First-principles data

With MACE-MPA-0 (machine-learned potential), we obtain for MgBi2O6 (Cmmm) a formation energy of -1.37 eV per atom. With DFT-PBEsol, we obtain for Mg4HfGeO8 (C2/m) a calculated band gap of 2.84 eV. Calculations on Cd3Hg2ZnTe6 (#8) with DFT-r2SCAN yield a volume of 34.2 Å³ per atom. Calculations on Cs3MnCl5 (#140) with DFT-PBEsol yield an elastic constant C44 of 10.26 GPa, a largest spin moment on one atom of 4.205 μB, a Poisson's ratio (Hill average) of 0.265, a longitudinal speed of sound in a polycrystal of 2.566 km/s, a transverse speed of sound in a polycrystal of 1.450 km/s and an elastic Debye temperature of 148.8 K. Calculations on K2SnHfSe4 (#74) with DFT-r2SCAN yield a density of 5.140 g/cm³, a mean distance to the nearest neighbour of 2.869 Å, a lattice constant a of 8.205 Å, a lattice constant b of 8.963 Å and a lattice constant c of 12.15 Å. With DFT-PBEsol, we obtain for Pd2Co3In3 (#189) (constrained to the Pd2Au3In3 lattice) a magnetic moment of 0.65 μB per atom. Calculations on CaYCu2Ga (#44) (constrained to the CaYIr2Ga lattice) with DFT (LDA) yield a density of states within about 0.2 eV of the Fermi level of 0.599 states/eV per atom. Calculations on Zr5AlC2 (#187) with PET-OMat-S (machine-learned potential) yield a formation energy of -0.58 eV per atom. Calculations on UV2O6 (#12) with MACE-MPA-0 (machine-learned potential) (remark: without LO-TO splitting) yield a highest zone-center phonon of 604 cm⁻¹. Calculations on Hf5Zn4Al (#123) with MS-B86bl yield a formation energy of -0.22 eV per atom. With PET-MAD-S 1.6 (machine-learned potential), we obtain for SiGe (#187) (biaxially strained by -1.5% in the (10-10) plane) a lowest optical phonon at the zone centre (negative if imaginary) of 64.32 cm⁻¹. Calculations on Nb3Co2NiSi3 (P3m1) with DFT-r2SCAN yield a volume of 15.1 Å³ per atom.